Formula & System & Functional & Remark & Result \\
\hline
an isolated pair of neutral Al and Ag atoms & lowest electronic state found, positive if the Ag end is positive & scalar-relativistic r2SCAN & - & dipole at 0.2 Å internuclear separation -0.29 D; dipole at 0.25 Å internuclear separation -1.27 D; dipole at 0.3 Å internuclear separation -2.13 D; dipole at 0.35 Å internuclear separation -0.94 D; dipole at 0.4 Å internuclear separation -0.07 D; dipole at 0.45 Å internuclear separation 0.17 D \\
amorphous Al₂O₃ surface with F at an areal density of 7.2 atoms/nm² & C atom (bonded to H, 2 C and Co; one of 5 alike) of intact adsorbed CoCp(CO)2, surface coverage 0.90 nm⁻² & r2SCAN+rVV10 & one small patch, and a learned potential made the glass; the surface is metastable, as it has a lower form; a bond of the surface opens & bond distance R(C–H) 1.08 Å; d_C-C 1.42 Å; bond distance R(C–Co) 2.08 Å; Δz above the uppermost heavy atom of the adsorbate-free surface 3.0 Å \\
aqueous reaction between the OH⁻ anion and Si(OH)₃-H that breaks the Si–H bond & associative attack at 1 molar etchant, with 3 more water molecules included explicitly & r2SCAN-D4/SMD//B3LYP-D4 & this method missed its lab check & product-complex free energy at 25 °C, referenced to the free reactants -101.8 kJ mol⁻¹ \\
amorphous InGaO_x (In/Ga = 1/5) & O atom (neighbours Ga at 1.85 Å (which has 4 O), Ga at 1.95 Å (5 O), In at 2.11 Å (5 O); 2.94 Å from the defect) at an O vacancy (charge +1; the missing O was bonded to 1 In and 2 Ga; nearest metals Ga at 1.8 Å, Ga at 2.0 Å, In at 2.1 Å, Ga at 3.6 Å and Ga at 3.6 Å) & r²SCAN & a learned potential made the glass; this form is never the stable one in HSE06 & s-projected atomic spin population (PAW sphere) 0.007 electrons; p-projected spin density integrated over the atomic PAW sphere 0.042 electrons \\